First-principles data

| compound | space group | case | method | result |
|---|---|---|---|---|
| triclinic C16Co2F24Se8 | P-1, triclinic | - | PBEsol+DMFT | highest long-lived on-site d-electron moment in the paramagnetic (PM) phase 0.433 μ_B; max. instantaneous d moment 1.405 μ_B |
| trigonal TaMoFe4 | P-3m1, trigonal | -1.2% (0001) biaxial strain | PBEsol+DMFT | highest long-lived on-site d-electron moment in the paramagnetic (PM) phase 0.508 μ_B; max. instantaneous d moment 1.858 μ_B; quasiparticle mass enhancement 1/Z 1.549 |
| La2MnZnAs2S2 | P-4m2 | +1% biaxial strain in the (100) plane | PBEsol+DMFT | highest long-lived on-site d-electron moment in the paramagnetic (PM) phase 4.580 μ_B; max. instantaneous d moment 4.630 μ_B |
| Fe3Pd2Ni | C2/m | at 9 GPa | PBEsol+DMFT | highest long-lived on-site d-electron moment in the paramagnetic (PM) phase 2.426 μ_B; max. instantaneous d moment 2.696 μ_B |
| trigonal NbTi2Si2C5 | P3m1, trigonal | - | PBEsol+DMFT | highest long-lived on-site d-electron moment in the paramagnetic (PM) phase 0.129 μ_B; max. instantaneous d moment 1.625 μ_B; quasiparticle mass enhancement 1/Z 1.071 |
| tetragonal FePt3Pd12 | P4/mmm, tetragonal | - | PBEsol+DMFT | highest long-lived on-site d-electron moment in the paramagnetic (PM) phase 3.095 μ_B; max. instantaneous d moment 3.200 μ_B |
| Ba4NiTaO8 | Cmmm | - | PBEsol+DMFT | highest long-lived on-site d-electron moment in the paramagnetic (PM) phase 1.051 μ_B; max. instantaneous d moment 1.391 μ_B |
| orthorhombic Ti4Mn3Ru | Pmmm, orthorhombic | - | PBEsol+DMFT | highest long-lived on-site d-electron moment in the paramagnetic (PM) phase 0.485 μ_B; max. instantaneous d moment 1.987 μ_B; quasiparticle mass enhancement 1/Z 1.399 |
| Nb2MnFeIr2Al2 | P-4m2 | -0.75% biaxial strain in the (001) plane | PBEsol+DMFT | highest long-lived on-site d-electron moment in the paramagnetic (PM) phase 1.014 μ_B; max. instantaneous d moment 1.885 μ_B; quasiparticle mass enhancement 1/Z 2.439 |
| BaVO2H | P4/mmm | - | PBEsol+DMFT | highest long-lived on-site d-electron moment in the paramagnetic (PM) phase 1.924 μ_B; max. instantaneous d moment 2.216 μ_B; quasiparticle mass enhancement 1/Z 7.723 |
| trigonal PdNi2InSb | P3m1, trigonal | - | PBEsol+DMFT | highest long-lived on-site d-electron moment in the paramagnetic (PM) phase 0.094 μ_B; max. instantaneous d moment 0.982 μ_B; quasiparticle mass enhancement 1/Z 1.279 |
| FePt2Ni | P4/mmm | +2.25% shear strain between [110] and [001] | PBEsol+DMFT | highest long-lived on-site d-electron moment in the paramagnetic (PM) phase 2.817 μ_B; max. instantaneous d moment 2.981 μ_B |
| tetragonal FeNi9Zn2 | P4/mmm, tetragonal | - | PBEsol+DMFT | highest long-lived on-site d-electron moment in the paramagnetic (PM) phase 2.311 μ_B; max. instantaneous d moment 2.615 μ_B |
| cubic Fe4Co8Al3Si | Pm-3m, cubic | - | PBEsol+DMFT | highest long-lived on-site d-electron moment in the paramagnetic (PM) phase 2.569 μ_B; max. instantaneous d moment 2.777 μ_B |
| B20 MnSi | - | +1.5% [001] uniaxial strain | PBEsol+DMFT | highest long-lived on-site d-electron moment in the paramagnetic (PM) phase 0.657 μ_B; max. instantaneous d moment 1.964 μ_B; quasiparticle mass enhancement 1/Z 1.813 |
| MoSn3S2Se6 | P3m1 | - | PBEsol+DMFT | highest long-lived on-site d-electron moment in the paramagnetic (PM) phase 1.052 μ_B; max. instantaneous d moment 2.112 μ_B; quasiparticle mass enhancement 1/Z 1.950 |
| monoclinic CoAuInSb | Pm, monoclinic | Pm-ordered, unlike-pair fraction 50% | PBEsol+DMFT | highest long-lived on-site d-electron moment in the paramagnetic (PM) phase 0.256 μ_B; max. instantaneous d moment 1.408 μ_B; quasiparticle mass enhancement 1/Z 1.396 |
| monoclinic TiTaO4 | P21/c, monoclinic | - | PBEsol+DMFT | highest long-lived on-site d-electron moment in the paramagnetic (PM) phase 0.885 μ_B; max. instantaneous d moment 1.335 μ_B |
| tetragonal Co2HfSi2 | I4/mmm, tetragonal | +1% [110] uniaxial strain | PBEsol+DMFT | highest long-lived on-site d-electron moment in the paramagnetic (PM) phase 0.139 μ_B; max. instantaneous d moment 1.349 μ_B; quasiparticle mass enhancement 1/Z 1.255 |
| MoCo5 | Cmmm | +1.5% biaxial strain in the (100) plane | PBEsol+DMFT | highest long-lived on-site d-electron moment in the paramagnetic (PM) phase 0.585 μ_B; max. instantaneous d moment 1.782 μ_B; quasiparticle mass enhancement 1/Z 1.871 |
| monoclinic CsVAs2O7 | C2, monoclinic | +1.5% (010) biaxial strain | PBEsol+DMFT | highest long-lived on-site d-electron moment in the paramagnetic (PM) phase 1.961 μ_B; max. instantaneous d moment 2.151 μ_B |
| cubic MgLa3Ru | Pm-3m, cubic | - | PBEsol+DMFT | highest long-lived on-site d-electron moment in the paramagnetic (PM) phase 0.057 μ_B; max. instantaneous d moment 1.446 μ_B; quasiparticle mass enhancement 1/Z 1.013 |
| LuMnRuGe2 | I-4m2 | - | PBEsol+DMFT | highest long-lived on-site d-electron moment in the paramagnetic (PM) phase 2.705 μ_B; max. instantaneous d moment 3.053 μ_B |
| orthorhombic Cr2OSBr2 | Pmmn, orthorhombic | at p = 1 GPa | PBEsol+DMFT | highest long-lived on-site d-electron moment in the paramagnetic (PM) phase 3.081 μ_B; max. instantaneous d moment 3.260 μ_B |
| tetragonal Co2NiSn | P4/mmm, tetragonal | lattice parameters set to Co2NiGa values | PBEsol+DMFT | highest long-lived on-site d-electron moment in the paramagnetic (PM) phase 0.640 μ_B; max. instantaneous d moment 1.491 μ_B; quasiparticle mass enhancement 1/Z 1.990 |
| trigonal Sr2LaFe3O9 | P-3m1, trigonal | -0.5% (0001) biaxial strain | PBEsol+DMFT | highest long-lived on-site d-electron moment in the paramagnetic (PM) phase 3.985 μ_B; max. instantaneous d moment 4.111 μ_B |
| rhombohedral VMo2C2 | R-3m, rhombohedral | - | PBEsol+DMFT | highest long-lived on-site d-electron moment in the paramagnetic (PM) phase 0.107 μ_B; max. instantaneous d moment 1.744 μ_B; quasiparticle mass enhancement 1/Z 1.128 |
| tetragonal MgFe2Pd9 | P4/mmm, tetragonal | - | PBEsol+DMFT | highest long-lived on-site d-electron moment in the paramagnetic (PM) phase 2.976 μ_B; max. instantaneous d moment 3.084 μ_B |
| Z-phase NbCrN | - | (100) in-plane biaxial strain of +1.6%, no out-of-plane cell relaxation | PBEsol+DMFT | highest long-lived on-site d-electron moment in the paramagnetic (PM) phase 0.150 μ_B; max. instantaneous d moment 1.934 μ_B; quasiparticle mass enhancement 1/Z 1.237 |
| monoclinic CrPt5 | Pm, monoclinic | - | PBEsol+DMFT | highest long-lived on-site d-electron moment in the paramagnetic (PM) phase 3.327 μ_B; max. instantaneous d moment 3.613 μ_B |
| Mn2B2Al MAB phase | Cmmm, orthorhombic | - | PBEsol+DMFT | highest long-lived on-site d-electron moment in the paramagnetic (PM) phase 0.454 μ_B; max. instantaneous d moment 1.858 μ_B; quasiparticle mass enhancement 1/Z 1.613 |
| monoclinic VWO5 | Cm, monoclinic | - | PBEsol+DMFT | highest long-lived on-site d-electron moment in the paramagnetic (PM) phase 0.933 μ_B; max. instantaneous d moment 1.613 μ_B |